r²SCAN+rVV10//rev-vdW-DF2 predicts that the reaction Ir(CH2CHCH2)3* → Ir(CH2CHCH2)2(CH2CHCH)* + H* on Ir(111) precovered with 3.7 NH per nm² (1.61 nm² cell) (remark: the same calculation in rev-vdW-DF2 missed its lab check on clean surfaces' barriers; counts from the reactant's rearranged layer; the top may be too high, as its layer is in a higher form than the reactant's; the search may have missed a lower arrangement of the layer; the barrier may be far too high, as the top wasn't joined to the reactant; the barrier may be too low, as DFT didn't follow the whole path; any barrier to entering the layer is left out; no saddle, as the path falls straight to the products) has a peak energy of the proposed reaction pathway with respect to the gaseous reactant of -0.52 eV.
rev-vdW-DF2 gives the reaction Nb(CH3)3Cl2* → Nb(CH3)3Cl* + Cl* on Si-terminated NbSi2(10-12) precovered with 6.5 CH3 per nm² (1.53 nm² cell) (remark: this method missed its lab check on clean surfaces' barriers; the barrier may be far too high, as the path may not begin at the reactant's lowest pose; the surface itself rearranges; the layer rearranges into a higher form than its reference, and a lower one may exist; may include a further rebuilding of the surface; no saddle was found on the path) a peak energy of the proposed reaction pathway with respect to the gaseous reactant of 1.23 eV.